Simulation summary

[LAK on r2SCAN geometries] low-density amorphous structure of InGaZnO₄ at 5.24 grams per cubic centimetre, O atom (bonded to 2 Ga and 2 Zn; 3.83 Å from the defect) at an O vacancy holding one H (charge +1; as H on metal; the missing O was bonded to 2 In and 2 Zn; nearest metals In at 2.0 Å, Zn at 2.2 Å, In at 2.2 Å, Zn at 2.3 Å and Ga at 3.4 Å) (remark: such values missed their lab check; a learned potential made the glass; the sign means little, as η is near 1): C_Q (e²qQ/h) of ¹⁷O = -2.81 MHz